Calculated properties

| compound | space group | theory | shear sound speed (polycrystalline) [km/s] | elastic-constant Debye temperature TD [K] |
|---|---|---|---|---|
| Hf4Zr2GaSb2 (hafnium zirconium gallium antimonide) | Amm2 | r2SCAN | 2.531 | 302.2 |
| Ga5AlP4Sb2 | Cm | PET-MAD-S 1.6 (machine-learned potential) | 2.975 | 345.5 |
| Ca-Pd-Pt-Au compound CaPdPtAu4 | I-4m2 | r2SCAN | 1.597 | 202.8 |
| Cu6AsPS4Se4 | Amm2 | MACE-MPA-0 (machine-learned potential) | 2.044 | 252.6 |
| La-Lu-Co-Sn compound La2Lu2Co2Sn5 | Cm | PET-OMat-S (machine-learned potential) | 1.985 | 226.9 |
| In3Al6B2C | C2/m | r2SCAN | 2.751 | 352.2 |
| HfTi2Mo9 | Immm | r2SCAN | 2.940 | 389.6 |
| Mg2Zn2SiGeO8 | Cm | rigid-ion Morse (force field) | 2.434 | 361.5 |